Computed values

compound	symmetry	method	remark	result
NbV2O6	P1	r²SCAN+U and HSE06	signs depend on the cell's orientation	d21 3.2 pC/N; d22 -2.8 pC/N; d23 -3.3 pC/N; d24 -2.6 pC/N; d25 1.8 pC/N; d26 -8.0 pC/N
ZnCl2	I-42d	r²SCAN+rVV10 and r²SCAN	signs depend on the cell's orientation	d14 8.1 pC/N; d36 21.1 pC/N